First-principles data

With DFT-PBE, we obtain for Li₄SrCS in P-6m2, no. 187 (remark: doubtful: the gap is so narrow that the bands may be inverted) an average electron effective mass of 0.26 m_e.